| Compound | Space group | Functional | ΔH_mix relative to MgCN₂ (R-3m) and ZnCN₂ (R-3m) [meV/atom] |
|---|---|---|---|
| C2 Mg1 N4 Zn1 | P2/m | vdW-DF2 | -0.682 |